{"compound": "wurtzite AlN with Ca on 8.33% of the cation sites and Hf on 8.33% of the cation sites", "system": "(0001) film at -3% biaxial strain, one quasi-random Al40Ca4Hf4N48 cell, single domain", "method": "DFT (PBEsol)", "remark": "not checked against measurements", "piezoelectric coefficient e33 [C m⁻²]": 1.12, "piezoelectric coefficient e31 [C m⁻²]": -0.77, "piezoelectric coefficient e15 [C m⁻²]": -0.61, "effective piezoelectric stress coefficient e31,f of a clamped film [C m⁻²]": -1.17}
{"compound": "O in place of one Ir atom 2.2 Å below the Ir(111) surface", "system": "O relaxes off the site", "method": "r²SCAN+rVV10 on rescaled rev-vdW-DF2 geometries", "remark": "the same calculation in rev-vdW-DF2 missed its lab check on pure metals", "incorporation energy of O in place of Ir (vs. gaseous H2O less H2 for O, crystalline Ir for the removed atom) [eV]": 3.72, "impurity segregation energy, E(this site) − E(same site type 4.4 Å deep) [eV]": -0.51}
{"compound": "cubic GaMg2Li", "space_group": "#225", "system": "r2SCAN structure", "method": "HSE06 + Boltzmann transport with a constant mean free path", "remark": "the same calculation in r2SCAN missed its lab check", "normal Hall coefficient at 295 K (low field, negative for n-type conduction) [×10⁻¹⁰ m³/C]": -0.133}
{"compound": "clean ruthenium (0001) surface", "system": "reaction Ru(EtCp)2 → C14H17Ru* + H* (by C-H scission; Ru(EtCp)2 = bis(ethylcyclopentadienyl)ruthenium) at a full inhibitor layer of C6H6 (bound by C6H6 → C6H6*; 2.5 per nm²), less one molecule per cell,, 1.57 nm² cell", "method": "r²SCAN+rVV10", "remark": "the inhibitors move aside, over an unknown barrier", "atoms-in-molecules (AIM) charge of the reacting Ru atom at the transition state [e]": 0.08, "atoms-in-molecules (AIM) charge of the reacting C atom at the transition state [e]": -0.34, "atoms-in-molecules (AIM) charge of the reacting H atom at the transition state [e]": -0.01}
{"compound": "adsorbate-free Mo(110)", "system": "C atom (in C2H6Si; bonded to 3 H and Si, and to Mo of the surface) of the adsorbed product of the step SiMe3* → SiMe2* + Me* (earlier: SiMe3(NMe2) dissociates at its bond to NMe2), coverage 0.89 per nm²", "method": "PBEsol ΔSCF on r²SCAN+rVV10 geometries", "remark": "not checked against measurements; the product may have lower forms", "C 1s BE shift from C attached to 3 H and one Si in TMSDMA vapor, after addition of the adsorbate-free substrate's work function [eV]": -1.00}
{"compound": "rhombohedral ZnInGaO4 (IGZO)", "space_group": "#160", "system": "Zn-site vanadium, ordered model, charge +3, no free-carrier scattering, 1e20 defects/cm³", "method": "HSE06 (partly with r²SCAN force constants) + T-matrix and Boltzmann transport", "remark": "the same calculation in r2SCAN missed its lab check on dopants that give free carriers; the defect's scattering is probably a little low; the real, disordered material conducts heat much less well", "phonon thermal conductivity normal to the c-axis at 300 K [W m⁻¹ K⁻¹]": 19.2, "lattice contribution to the thermal conductivity in the c direction at 300 K [W m⁻¹ K⁻¹]": 13.5}
{"compound": "tetragonal LaSi2 (lanthanum disilicide)", "space_group": "#141", "system": "Si antisite on the La site", "method": "PBEsol + dilute-defect thermodynamics with r²SCAN vibrations", "remark": "not checked against measurements", "log10 of the equilibrium defect concentration per lattice site at 400 °C in the stoichiometric crystal": -8.1, "log10 of the equilibrium defect concentration per lattice site at 400 °C with 0.2 at.% excess La": -23.6, "log10 of the equilibrium defect concentration per lattice site at 400 °C with 0.2 at.% excess Si": -2.7}
{"compound": "GaN(0001) with H2O on one quarter of the topmost Ga atoms and OH on all the others", "system": "band of the O-H stretch of hydrogen-bonded OH2 bonded to Ga (the highest in wavenumber of 5 such; one mode per cell), 1.0 nm² cell", "method": "rev-vdW-DF2", "remark": "not checked against measurements; the slab has an unscreened polarization field", "IR intensity per cell with the field normal to the surface [km/mol]": 2.1}
{"compound": "Σ11 (441)/(-2-25)[1-10] asymmetric tilt grain boundary in CsCl-type IrAl", "method": "DFT (PBEsol)", "remark": "not checked against measurements", "grain-boundary energy, γ_GB [J/m^2]": 1.443}
{"compound": "K–Ba pair (neutral atoms, isolated)", "system": "lowest electronic state found, relative to the separate atoms", "method": "scalar-relativistic CCSD(T)", "remark": "not checked against measurements", "pair potential V(r) at r = 2.6 Å [eV]": 2.155, "pair potential V(r) at r = 2.8 Å [eV]": 1.521, "pair potential V(r) at r = 3 Å [eV]": 1.114, "pair potential V(r) at r = 3.25 Å [eV]": 0.727, "pair potential V(r) at r = 3.5 Å [eV]": 0.352, "pair potential V(r) at r = 3.75 Å [eV]": 0.109}
{"compound": "amorphous In-Ga-Zn-O (In:Ga:Zn = 4:2:3)", "system": "O atom (bonded to 1 In, 1 Ga and 2 Zn; 2.99 Å from the defect) at interstitial H (charge +1; as a hydroxyl; nearest metals Zn at 2.5 Å, Zn at 2.5 Å, In at 2.5 Å, Ga at 2.8 Å and Ga at 2.8 Å)", "method": "HSE06 on r²SCAN geometries", "remark": "such values missed their lab check; a learned potential made the glass", "C_Q(¹⁷O) [MHz]": 0.20}
{"compound": "gas-phase reaction AsCl3 + H2O → AsCl2(OH) + HCl", "method": "r²SCAN-D4//PBE0-D3(BJ)", "remark": "not checked against measurements; the barrier from the reactants' complex may be much higher", "ΔH^‡ at 298 K for one step, referenced to isolated reactants [kJ mol⁻¹]": 47.7}